Simulation summary

- monoclinic RbKTe5 in Cm: HSE06 calculated E_gap 0.68 eV
- monoclinic Sr4Cu2O7 in P2_1/c: HSE06 calculated E_gap 2.17 eV
- triclinic RbAg2MnCl6 in P-1: HSE06 calculated E_gap 0.20 eV
- rhombohedral Tl4Pr3DyS8 in R-3m: r2SCAN+rVV10 (remark: 4f levels left out) calculated E_gap 1.61 eV
- tetragonal CaMg8Cu4 in I4/mmm: r2SCAN calculated E_gap 0.00 eV
- rhombohedral CsTl2InF6 in R-3m: HSE06 calculated E_gap 5.63 eV
- Bi2ZnZrO6 in R3: HSE06 calculated E_gap 4.26 eV
- Y4PdPt3 in Pmm2: r2SCAN calculated E_gap 0.00 eV
- Mn2GaC MAX phase: r2SCAN calculated E_gap 0.00 eV
- triclinic AuNp2I8 in P-1: r2SCAN+rVV10 calculated E_gap 0.00 eV
- CuMg14AlO16 in Pmmm: HSE06 calculated E_gap 2.65 eV
- trigonal RbCrSnCl6 in P312: HSE06 calculated E_gap 2.74 eV
- rhombohedral Sc3Hf4TaN8 in R-3m: HSE06 calculated E_gap 0.00 eV
- triclinic LiMo3O4(PO4)3 in P-1: HSE06 calculated E_gap 2.07 eV
- YbTaO4 in P2/c: HSE06 calculated E_gap 4.61 eV
- orthorhombic LaMn2SiN in Cmcm: HSE06 calculated E_gap 0.14 eV
- monoclinic Tl3La2TbS6 in C2/m: r2SCAN+rVV10 (remark: 4f levels left out) calculated E_gap 2.00 eV
- monoclinic TlLaBr4 in C2/c: HSE06 calculated E_gap 4.66 eV
- Tl2CuAuCl6 in I4/mmm: HSE06 calculated E_gap 0.48 eV
- monoclinic FrCuCl4 in C2/c: HSE06 calculated E_gap 1.75 eV
- Mn2Cu3Sb4 in P63/mmc: r2SCAN calculated E_gap 0.00 eV
- rhombohedral Sc2SI2 in R-3m: HSE06 calculated E_gap 0.00 eV
- TlIF4 in C2/c: HSE06 calculated E_gap 4.27 eV
- hexagonal Fe(BF4)3 in P6_3/m: HSE06 calculated E_gap 4.32 eV